Simulation summary

Crystal & Space group & System & Theory & Change in net spin moment caused by a single vacancy [Bohr magnetons] \\
\hline
Mg2MnF6 & P42/mnm & neutral Mn vacancy & r2SCAN+rVV10 & -7 \\
AgZn2GaS4 & No. 121 & neutral Zn vacancy (VZn) & r²SCAN & 1.68 \\